Simulation summary

Neutral tellurium on the bismuth site (Te_Bi) in Bi₂O₂Te in I4/mmm, no. 139 (calculated in a cell of 25 atoms) was studied in PBE, where its DOS near EF (about ±0.4 eV) equals 0.130 states/eV per atom.